According to r2SCAN, In₅Ga₂As₂Sb₅ (space group R3m) (external pressure of 1.5 GPa) has an atomic volume of 31 Å3/atom.
According to MACE-MPA-0 (machine-learned potential), Al₃Ir₂PtCo₂ (space group Pmm2) has an atomic volume of 13 Å3/atom.
According to r2SCAN, Cd₃Au₄Hf₂ (space group P-3m1) has an atomic volume of 19 Å3/atom.
According to r2SCAN, TaSn₂MnO₈ (space group Cmmm) has an atomic volume of 12 Å3/atom.
According to PBEsol, HgIn2PbI3Cl (space group P1) (P1 order with 40% unlike pairs) has an atomic volume of 34 Å3/atom.
According to PBEsol+D3(BJ), PbI₄ (space group I-42m) has an atomic volume of 39 Å3/atom.
According to LDA, CoPd3 (space group R-3m) (at 10 GPa) has an atomic volume of 13 Å3/atom.
According to PBEsol, PtCo4Ni3 (space group Pmm2) (-2% biaxial strain in the (010) plane) has an atomic volume of 11 Å3/atom.